Calculated properties

ωB97M-V//r2SCAN+rVV10 predicts that W(CO)6 adsorbate on a hydroxylated monoclinic HfO2(001) surface with a bridging OH coverage of 7.6 per nm² (undissociated, 0.95 molecules/nm²) (remark: not checked against measurements) has an adsorption energy (negative if bound) of -0.81 eV.
r2SCAN+rVV10 predicts that MeOH adsorbed on GaN(0001), with three F for every four top Ga atoms (undissociated, 0.95 molecules/nm²) (remark: not checked against measurements; the slab has an unscreened polarization field; a bond of the surface opens) has an adsorption energy (negative if bound) of -1.98 eV.
RPBE//rev-vdW-DF2 gives adsorbed CH3CH(CH3)OH on the iridium (111) surface already bearing 1.9 methylcyclopentadienyl groups per square nanometer (simulation cell of 1.61 nm² in the surface plane) (remark: the same calculation in rev-vdW-DF2 missed its lab check on clean surfaces) an adsorption energy (negative if bound) of 0.22 eV.
RPBE//rev-vdW-DF2 predicts that Co(Me-amd)2 adsorbed on Si-terminated CoSi2(111) precovered with 5.4 CH3 per nm² (1.49 nm² cell, Me-amd: N,N'-dimethylacetamidinate) (remark: the same calculation in rev-vdW-DF2 missed its lab check on clean surfaces; the surface itself rearranges; an adsorbed state may be short-lived) has an adsorption energy (negative if bound) of 0.82 eV and a change in adsorption energy from the clean surface (positive if weaker) of 2.61 eV.
rev-vdW-DF2 gives SiH2I2 on the Si-terminated (10-12) surface of TaSi2 precovered with 9.2 Cl/nm² (simulation cell of 1.53 nm² in the surface plane) (remark: this method missed its lab check on clean surfaces; the surface itself rearranges; the layer rearranges into a lower form than its reference; it may split as it lands; may include a further rebuilding of the surface; the layer is metastable) an adsorption energy (negative if bound) of -0.35 eV.
r2SCAN+rVV10//rev-vdW-DF2 predicts that HCl on the Al/Cu-terminated η2-CuAl(001) surface, with a the longest and b the shortest cell axis (remark: the same calculation in rev-vdW-DF2 missed its lab check) has an adsorption energy (negative if bound) of -0.34 eV.
RPBE//rev-vdW-DF2 gives CH3/PtSi(011) (b < a < c setting, Si-terminated) with 15.8 Si/nm² preadsorbed (simulation cell of 1.58 nm² in the surface plane) (remark: the same calculation in rev-vdW-DF2 missed its lab check on clean surfaces; the surface itself rearranges; the layer rearranges into a lower form than its reference; the search may have missed a lower arrangement of the layer) an adsorption energy (negative if bound) of -2.51 eV and a change in adsorption energy from the clean surface (positive if weaker) of 0.14 eV.
ωB97M-V//r2SCAN+rVV10 gives SiH2Cl2 adsorbed on fluorinated MgO(111), with 13.1 bridging F per nm² (coverage 1.09 per nm², intact) (remark: not checked against measurements) an adsorption energy (negative if bound) of -0.30 eV.
optB88-vdW//rev-vdW-DF2 gives SiH(CH3)3 adsorbed on a (110) molybdenum surface already carrying 2.3 acetylacetonate groups per square nanometer (1.75 nm² cell, acac: acetylacetonate) (remark: the same calculation in rev-vdW-DF2 missed its lab check on clean surfaces; the layer has a lower arrangement that the search missed) an adsorption energy (negative if bound) of -0.60 eV.
RPBE//rev-vdW-DF2 gives Ta(CH3)3Cl2 adsorbed on Al-terminated Al3Ta(110) precovered with 3.6 CH3CH(CH2)CH3 per nm² (1.4 nm² cell) (remark: the same calculation in rev-vdW-DF2 missed its lab check on clean surfaces) an adsorption energy (negative if bound) of 0.67 eV.
rev-vdW-DF2//r2SCAN+rVV10 predicts that dicobalt hexacarbonyl tert-butylacetylene adsorbed on hydroxylated hexagonal La2O3(0001), with 10.0 OH per nm² (undissociated, 0.83 molecules/nm²) (remark: not checked against measurements; one of several forms of this termination; the surface is metastable, as it has a lower form; a bond of the surface opens) has an adsorption energy (negative if bound) of -1.44 eV.
rev-vdW-DF2 gives NiCp(NO) adsorbed on Al-terminated NiAl(100) (remark: this method missed its lab check; an adsorbate's ring lies on the surface, and has nearly left its metal) an adsorption energy (negative if bound) of -3.82 eV and a formation energy (against Ni(s), CH4(g), NH3(g), H2O(g) and H2(g)) of 5.37 eV.
rev-vdW-DF2//r2SCAN+rVV10 predicts that MoO2Cl2 on GaAs(100)-(2×2) terminated by As-S dimers (undissociated, 0.78 molecules/nm²) (remark: not checked against measurements) has an adsorption energy (negative if bound) of -0.66 eV.
HSE06-D3//r2SCAN+rVV10 predicts that SiH2Cl2 adsorbed on a free monolayer of MoSe2 (coverage 0.66 per nm², intact) (remark: not checked against measurements) has an adsorption energy (negative if bound) of -0.54 eV.
r2SCAN+rVV10 gives COS adsorbed on bare monoclinic ZrO2(-111) (coverage 0.75 per nm², intact) (remark: not checked against measurements) an adsorption energy (negative if bound) of -1.41 eV.
vdW-DF2 gives CO adsorbed on the clean Nb(110) surface (undissociated, 0.81 molecules/nm²) (remark: the same calculation in r2SCAN+rVV10 missed its lab check) an adsorption energy (negative if bound) of -1.95 eV.
rev-vdW-DF2//r2SCAN+rVV10 gives hexafluorobutadiene adsorbed on fluorinated rutile SnO2(110), with 4.7 terminal F and 4.7 bridging F per nm² (undissociated, 0.78 molecules/nm²) (remark: not checked against measurements; the gap nearly closes, so it's sensitive to the cell and method; depends on the slab's thickness) an adsorption energy (negative if bound) of -0.81 eV.
rev-vdW-DF2 predicts that Al(CH3CH(CH2)CH3)2(CH3) adsorbed on Al-terminated D023-ZrAl3(110) (remark: this method missed its lab check; some starts fell apart, so it may be short-lived) has an adsorption energy (negative if bound) of -1.45 eV and a formation energy (against Al(s), CH4(g) and H2(g)) of 4.44 eV.
RPBE//rev-vdW-DF2 gives WO2F* on Si-terminated tetragonal WSi2(112) with O* preadsorbed at 4.8 nm⁻² (simulation cell of 1.24 nm² in the surface plane) (remark: the same calculation in rev-vdW-DF2 missed its lab check on clean surfaces; the surface itself rearranges) an adsorption energy (negative if bound) of -2.95 eV and a change in adsorption energy from the clean surface (positive if weaker) of 0.55 eV.
r2SCAN+rVV10//rev-vdW-DF2 gives ScCp3 adsorbed on Al/Sc-terminated Al3Sc(111) precovered with 6.9 H per nm² (simulation cell of 2.03 nm² in the surface plane) (remark: the same calculation in rev-vdW-DF2 missed its lab check on clean surfaces; the surface itself rearranges; the search may have missed a lower arrangement of the layer) an adsorption energy (negative if bound) of -0.94 eV and a change in adsorption energy from the clean surface (positive if weaker) of 0.54 eV.
rev-vdW-DF2 predicts that CH3 adsorbed on Ru(10-15) precovered with 2.2 tmm per nm² (1.35 nm² cell, tmm: trimethylenemethane) (remark: this method missed its lab check on clean surfaces; the layer rearranges into a lower form than its reference; the layer has a lower arrangement that the search missed; the search may have missed a lower arrangement of the layer) has an adsorption energy (negative if bound) of -2.44 eV and a change in adsorption energy from the clean surface (positive if weaker) of 0.19 eV.
optB88-vdW//rev-vdW-DF2 gives SiH3CH3 on Si-terminated Mo5Si3(110) (remark: the same calculation in rev-vdW-DF2 missed its lab check; some starts fell apart, so it may be short-lived) an adsorption energy (negative if bound) of -1.15 eV and a formation energy (against CH4(g), SiH4(g) and H2(g)) of -0.90 eV.
r2SCAN+rVV10//rev-vdW-DF2 gives atomic F adsorbed on Si-terminated C54-TiSi2(111) precovered with 13.2 F per nm² (simulation cell of 1.36 nm² in the surface plane) (remark: the same calculation in rev-vdW-DF2 missed its lab check on clean surfaces; the surface itself rearranges; the layer rearranges into a lower form than its reference; the layer has a lower arrangement that the search missed; the search may have missed a lower arrangement of the layer; may include a further rebuilding of the surface; the layer is metastable) an adsorption energy (negative if bound) of -6.00 eV.
HSE06-D3//r2SCAN+rVV10 gives NO adsorbed on α-cristobalite SiO2(101) with 4.9 Si-CH3 per nm² (coverage 0.61 per nm², intact) (remark: not checked against measurements; at best metastable, as a reacted form is lower in r2SCAN+rVV10) an adsorption energy (negative if bound) of -0.14 eV.
rev-vdW-DF2//r2SCAN+rVV10 predicts that MoCl5 adsorbed on Si(110), with one H on each top Si atom (coverage 0.80 per nm², intact) (remark: not checked against measurements; the gap nearly closes, so it's sensitive to the cell and method) has an adsorption energy (negative if bound) of -0.53 eV.
r2SCAN+rVV10 gives SiHCl3 adsorbed on the clean Cu(100) surface (undissociated, 0.99 molecules/nm²) (remark: this method missed its lab check; at best metastable, as a reacted form is lower in r2SCAN+rVV10) an adsorption energy (negative if bound) of -0.60 eV.
rev-vdW-DF2 predicts that atomic Cl adsorbed on Al/Ir-terminated IrAl(110) precovered with 7.8 Cl per nm² (simulation cell of 1.02 nm² in the surface plane) (remark: this method missed its lab check on clean surfaces; the layer rearranges into a higher form than its reference, and a lower one may exist) has an adsorption energy (negative if bound) of -2.14 eV and a change in adsorption energy from the clean surface (positive if weaker) of 1.16 eV.
optB88-vdW//rev-vdW-DF2 gives SiCl4 on the Si-terminated (111) surface of NiSi2 precovered with 15.6 Ni/nm² (simulation cell of 1.15 nm² in the surface plane) (remark: the same calculation in rev-vdW-DF2 missed its lab check on clean surfaces) an adsorption energy (negative if bound) of -0.88 eV.
rev-vdW-DF2//r2SCAN+rVV10 gives CoCp2 adsorbed on Ge(100)-(2×1), with one OH and one H on each dimer, and every OH on the same side of the row (undissociated, 0.78 molecules/nm²) (remark: not checked against measurements; the gap nearly closes, so it's sensitive to the cell and method) an adsorption energy (negative if bound) of -0.70 eV.
r2SCAN+rVV10 gives XeF2 on the unpassivated (10-10) face of wurtzite ZnO (undissociated, 0.75 molecules/nm²) (remark: not checked against measurements; at best metastable, as a reacted form is lower in r2SCAN+rVV10) an adsorption energy (negative if bound) of -0.88 eV.
rev-vdW-DF2 predicts that Ni(iPr-amd)2 adsorbed on Ni/Si-terminated NiSi(111) precovered with 3.9 CH3 per nm² (1.54 nm² cell, iPr-amd: N,N'-diisopropylacetamidinate) (remark: this method missed its lab check on clean surfaces; an adsorbed state may be short-lived) has an adsorption energy (negative if bound) of -1.08 eV.
rev-vdW-DF2 gives H2O on Al-terminated Ni2Al3(10-11) (remark: this method missed its lab check) an adsorption energy (negative if bound) of -0.74 eV.